According to rev-vdW-DF2//r²SCAN+rVV10, the reaction O-H* + SnI4 → O-SnI3* + HI (first ligand exchange) on α-cristobalite SiO2(101) with 4.9 single silanols per nm² (1.63 nm² cell) (remark: not checked against measurements) has an adsorption energy before reaction (negative if bound) of -0.65 eV, a reaction energy (from the separated reactants to the separated products) of 0.47 eV, a reaction energy (from the separated reactants to the adsorbed products, before desorption) of 0.11 eV and a desorption energy of the gaseous product of 0.36 eV.